r2SCAN+SOC gives Mg3PtO2(BO3)2 (space group C2/m) a valence spin splitting of 0.00 meV, a valence spin splitting coefficient α of 0.00 eV Å, a conduction spin splitting of 0.00 meV and a conduction spin splitting coefficient α of 0.00 eV Å.